Calculated properties

When CuAgCoBr4 [I-4] is calculated with r²SCAN, the total magnetic moment per atom is 0.4 μB per atom.
We ran AM05 on HfZrMn4 [F-43m] (-1% uniaxial strain along [110]) and found that its total magnetic moment per atom is 0.5 μB per atom.
We ran HSE06 on PtMnTe<sub>4</sub> [P2/m] (remark: not the ground state) and found that its total magnetic moment per atom is 0.6 μB per atom.
We ran PBEsol+SOC on MnAg<sub>2</sub> [P4/nmm] (same cell size and shape as TiAg<sub>2</sub>) and found that its total magnetic moment per atom is 1.2 μB per atom.
When TlCoCl<sub>3</sub> [P6<sub>3</sub>/mmc] is calculated with TM, the total magnetic moment per atom is 0.6 μB per atom.
When Cu3AlNi2O6 [C2/m] is calculated with HSE06, the total magnetic moment per atom is 0.2 μB per atom.
When CsCl-type CoSi is calculated with LDA, the total magnetic moment per atom is 0.1 μB per atom.
We ran mTASK on Fe<sub>2</sub>As<sub>2</sub>O<sub>7</sub> [C2/m] and found that its total magnetic moment per atom is 0.7 μB per atom.
We ran PBEsol on ZnNi<sub>2</sub>Sb [Fm-3m] (same cell size and shape as MgNi<sub>2</sub>Sb) and found that its total magnetic moment per atom is 0.0 μB per atom.
When ZrTaFeAl<sub>3</sub> [R3m] is calculated with WC, the total magnetic moment per atom is 0.3 μB per atom.
When KVCl<sub>3</sub> [P6<sub>3</sub>/mmc] is calculated with WC (remark: not the ground state), the total magnetic moment per atom is 0.6 μB per atom.
When ordered MnSe<sub>0.125</sub>Te<sub>0.875</sub> [P3m1] (same cell size and shape as Zn<sub>8</sub>SeTe<sub>7</sub>) is calculated with HSE06, the total magnetic moment per atom is 2.5 μB per atom.
When MgCrCl<sub>6</sub> [R-3] is calculated with r²SCAN, the total magnetic moment per atom is 0.2 μB per atom.
In experiments on MnSe2 (P-3m1), the saturation moment per atom is 1.3 μB (monolayer, film, approximate, MBE-grown on GaSe-seeded GaAs). We ran BEEF-vdW on MnSe<sub>2</sub> [P-3m1] (same cell size and shape as MnS<sub>2</sub>) and found that its total magnetic moment per atom is 0.9 μB per atom.
We ran HSE06 on AgNi2VS4 [P-42m] and found that its total magnetic moment per atom is 0.2 μB per atom.
We ran PBEsol on Fe<sub>2</sub>Si [P-3m1] ([0001]–[11-20] shear strain: +0.75%) and found that its total magnetic moment per atom is 0.7 μB per atom.
We ran LDA on MnCo2CuN [P4/mmm] and found that its total magnetic moment per atom is 0.6 μB per atom.
When VAu<sub>7</sub> [Fm-3m] is calculated with PBEsol, the total magnetic moment per atom is 0.4 μB per atom.
We ran LDA+SOC on MoCo<sub>3</sub> [I4/mmm] and found that its total magnetic moment per atom is 0.3 μB per atom.
We ran optB86b-vdW on TaMoS<sub>3</sub>Te [P3m1] and found that its total magnetic moment per atom is 0.0 μB per atom.
When HfCoPt<sub>2</sub> [P4/mmm] is calculated with HSE06, the total magnetic moment per atom is 0.3 μB per atom.
We ran mTASK on NaTlFe<sub>2</sub>O<sub>4</sub> [C2] and found that its total magnetic moment per atom is 0.0 μB per atom.
We ran r²SCAN+rVV10 on NbCo<sub>2</sub>Ni [P4/mmm] and found that its total magnetic moment per atom is 0.2 μB per atom.
We ran PBEsol on scheelite-type ErVO<sub>4</sub> and found that its total magnetic moment per atom is 0.5 μB per atom.